crystal, space group, case, method, computed electronic band gap [eV]
CdHg5Te6, "P3m1, trigonal", under uniaxial strain of +0.8% in the [0001] direction, DFT-LDA, 0.0